Calculated properties

formula; symmetry; case; functional; remark; result
cubic Cu₄CoNb; No. 216; -; WC; -; DOS within ~0.2 eV of EF 0.418 states/eV per atom
La3AuN3; P4/mmm; +2.25% uniaxial strain along [100]; hybrid DFT (HSE06); -; "DOS within ~0.2 eV of EF 0.223 states/eV per atom; strain energy 4.566 meV per atom; tension-positive uniaxial stress 3.606 GPa"
Mo3CAs; Cmcm; -; r²SCAN+SOC; -; DOS within ~0.2 eV of EF 0.710 states/eV per atom
orthorhombic Sn₃S; No. 25; -; MVS; doubtful: the k-mesh, or the interpolation on it, may be too coarse; "DOS within ~0.2 eV of EF 0.302 states/eV per atom; average Fermi velocity 8.090 10⁵ m/s"
orthorhombic Ti₃Nb₂ZrGe₂Si; No. 38; -; rMS-RPBEl; -; DOS within ~0.2 eV of EF 0.334 states/eV per atom
orthorhombic AlCuTi₂; No. 47; external pressure of 16 GPa; DFT (r2SCAN); -; DOS within ~0.2 eV of EF 0.711 states/eV per atom
orthorhombic CoFe₂B₂; No. 71; external pressure of 5 GPa; DFT (LDA); -; "DOS within ~0.2 eV of EF 0.818 states/eV per atom; spin polarization around the Fermi energy -27.71 %; maximum site-projected spin moment 1.455 Bohr magnetons"
monoclinic In₂Co₂Pd₃; No. 12; -1.5% (100) biaxial strain; DFT (r2SCAN); -; "DOS within ~0.2 eV of EF 0.504 states/eV per atom; spin polarization around the Fermi energy -35.10 %; maximum site-projected spin moment 1.891 Bohr magnetons"